DFT results

DFT (r2SCAN) gives Hg3ZnSCl6 [#146] a volume per atom of 29.1 A^3/atom. DFT (r2SCAN) predicts that kravtsovite (PdAg2S) has a volume per atom of 17.4 A^3/atom. DFT-PBEsol predicts that Th2SbTe [#166] has a volume per atom of 30.8 A^3/atom. DFT (r2SCAN) gives Ta2WAlC2 [#194] a volume per atom of 13.0 A^3/atom. DFT-PBEsol predicts that RhHg4 [#229] has a volume per atom of 23.8 A^3/atom. r²SCAN+rVV10 predicts that K2ZnTe2 [Ibam] has a volume per atom of 34.7 A^3/atom. DFT (r2SCAN) gives KAg4Sb2 [#166] a volume per atom of 25.2 A^3/atom. DFT (r2SCAN) gives Na8Pd3As [#160] a volume per atom of 26.7 A^3/atom.